According to r2SCAN+rVV10, NaAlS2 [R-3m, #166] has a formation energy from the elements of -1.4 eV/atom.